DFT results

Within rev-vdW-DF2, the Hf(HF)(NH)F* fragmentation step giving Hf(NH)F* + HF* on a HfN(100) slab with an Hf/N mixed termination (remark: freeing the products takes more than this barrier; a reactant or product has no intact minimum) is found to have a TS Hf···F distance (bond cleavage) of 3.45 Å, a magnitude of the TS imaginary frequency with the slab atoms held fixed of 46 1/cm, a net adsorbate charge at the transition state from Bader analysis of -0.64 e and a change in forward activation energy on including zero-point energy of 0.00 eV.